Simulation summary

We ran r2SCAN on aluminum-doped 4H-SiC with a doping concentration of 10^19 cm⁻³, grown at 2175 °C, an anion share of 1 and a hydrogen pressure of 10^−1 bar (remark: hydrogen from H2 or its compound with the anion, whichever gives it the lower chemical potential) and found that its log10 of the hole concentration in cm⁻³ is 18.25, its acceptor transition level relative to the VBM is 0.160 eV, its log10 of the compensating charge density in e/cm³ is 13.91 and its supersaturation Δμ is -1.43 eV.

We ran r²SCAN on BaTiN2 (P4/nmm) and found that its area-weighted mean surface energy from the Wulff construction is 0.75 J m-2, its area fraction of the dominant facet family in the Wulff shape is 57 %, its flatness of the equilibrium crystal habit is 2.54, its elongation of the crystal's equilibrium form is 1, its ECS sphericity is 0.77 and its 5 nm particle formation energy is -1.410 eV atom⁻¹.

When the (131) surface of CrB-type VB (Cmcm) is calculated with r2SCAN+rVV10, the vacuum work function is 3.87 eV.

When Ag2Si4O9 (P1) is calculated with r²SCAN, the formation energy per atom is -2.40 eV atom⁻¹.

When SrLaCuO4 (I4mm) (treated as non-magnetic) is calculated with r²SCAN, the density ρ is 6.41 g/cm3, the crystal binding energy relative to isolated atoms is 5.47 eV atom⁻¹ and the density of states at the Fermi energy is 0.252 per eV per atom.

When TiTe3 (titanium tritelluride) (P21/m) is calculated with r2SCAN+rVV10, the density ρ is 6.52 g/cm3, the energy above the lowest-energy combination of other phases is 41 meV/atom, the crystal binding energy relative to isolated atoms is 3.66 eV atom⁻¹ and the density of states at the Fermi energy is 0.33 per eV per atom.

When the AgCuZnCl4 (010) surface (Pc) is calculated with the study of adsorption in HSE06 (starting from r2SCAN's structures), the HSE06 adsorption energy of CO is -0.69 eV.

When the Ba2Sr2Nb3O10 (001) surface (I4/mmm) is calculated with r2SCAN+rVV10, the vacuum work function is 1.94 eV.